DFT results

According to r²SCAN+rVV10 shifted to the HSE06 gap, Fr3RbNa2Bi2 [P3m1] has a computed optical absorption onset relative to Eg of 0.28 eV, a direct absorption onset at α = 10 μm⁻¹ of 1.66 eV, a 589 nm absorption coefficient due to k-conserving transitions of 36 per μm and an ideal solar cell efficiency η (thickness L = 0.5 μm, direct absorption) of 4.0 %. At the r²SCAN level, Pb2P2O7 (lead diphosphate) [P-1] shows a band-gap shift per unit pressure of 78.2 meV/GPa, a computed band-gap deformation potential dE_g/d ln V of -3.63 eV, a computed change in the smallest direct energy gap per unit volumetric strain of -4.16 eV and a hydrostatic bulk modulus of 46.4 GPa. According to r²SCAN, Sc2ZrCu [P4/mmm] has an average atomic basin volume of scandium from Bader analysis of 13.3 Å^3, an average atomic basin volume of zirconium from Bader analysis of 31.2 Å^3 and an average atomic basin volume of copper from Bader analysis of 23.9 Å^3. According to r²SCAN, HfRuTe [F-43m] has an electron density-of-states effective mass of 0.19 mₑ, a Nc at room temperature of 2.1e+18 per cm³, an energy separation between the two lowest conduction bands of 1.74 eV, a hole mass of 0.50 mₑ, a m*_DOS,h of 2.0 mₑ and an effective DOS Nv (T = 300 K) of 6.9e+19 per cm³. At the r²SCAN+rVV10 level, C5H4OS3 [P21/c] shows an energy above the convex hull of 211 meV atom⁻¹, an E_coh per atom of 4.70 eV/atom and a D_calc of 1.87 g/cm3. At the r²SCAN level, CaGeO3 [R-3] shows an energy offset between the first and second valence bands of 0.07 eV. At the r²SCAN level, Ba4Cu3Au [Pmm2] shows a nearest-neighbour spacing d(Cu–Cu) of 2.53 angstrom, a first-neighbor distance r(Cu–Au) of 2.69 angstrom, a first-neighbor distance r(Ba–Cu) of 3.23 angstrom and a first-neighbor distance r(Ba–Au) of 3.37 angstrom. At the r²SCAN level, Er2Cu(SO4)2(TeO3)2 [P-1] shows an elastic stiffness constant C44 of 38.3 GPa, an elastic stiffness constant C55 of 52.6 GPa, an elastic stiffness constant C66 of 33.3 GPa, an elastic stiffness constant C14 of 7.0 GPa, an elastic stiffness constant C15 of 1.8 GPa and an elastic stiffness constant C16 of 11.2 GPa. According to r²SCAN, Y3Rh7Si4 [C2/m] has a first-neighbor distance r(Rh–Si) of 2.38 angstrom, a first-neighbor distance r(Y–Si) of 2.85 angstrom and a first-neighbor distance r(Y–Rh) of 2.89 angstrom. At the r²SCAN level, Ca3HfSi2O9 [P21/c] shows an energy above the convex hull of 0.0 meV atom⁻¹, an E_coh per atom of 6.58 eV/atom, a D_calc of 4.26 g/cm3 and a SOC-corrected formation energy of -3.415 eV/atom. At the r²SCAN level, Ca2LaPaN4 [P2/m] shows an E_f of -1.59 eV/atom. At the r²SCAN level, Fe4Zn [I4/m] shows a 3d-projected electron count per Fe site in the occupied bands of 6.8, a mean energy of the filled iron 3d states measured from the Fermi level of -2.62 eV, a 3d-projected electron count per Zn site in the occupied bands of 9.9 and a mean energy of the filled zinc 3d states measured from the Fermi level of -7.51 eV. According to r²SCAN, MnFe2NiN [P4/mmm] has an unscreened free-carrier plasma energy ħω_p of 3.28 eV, a lowest bare plasma energy over all polarisations of 3.10 eV, a lowest bulk plasmon energy of 12.71 eV, an opaque-surface solar absorptance α_sol of 49 %, a visible light transmittance of a 10 nm film of 27 % and a hyperbolic spectral bandwidth Δ(ħω) of 0.00 eV. At the r²SCAN level, Sc2Mg2Tc [I4/mmm] shows a density of states at the Fermi level of 0.64 per eV per atom. At the r²SCAN level, Mg3Pt2Zn [Pnma] shows a density of states at the Fermi level with spin-orbit coupling of 0.31 per eV per atom and an atomisation energy per atom including spin-orbit effects of 3.48 eV/atom. At the r²SCAN level, Sc3In2 [R-3m] shows a bare plasma frequency ωpl of 3.27 eV, an rms electron group velocity at EF of 3.28 ×10⁵ m/s, an interconnect figure of merit ρλ of 16.3 ×10⁻¹⁶ Ω m², a minimum plasma frequency of 2.99 eV, a highest plasma frequency ωp in any direction of 3.77 eV and a product of bulk resistivity and mean free path (ρ0λ) along the optimal axis of 13.3 ×10⁻¹⁶ Ω m².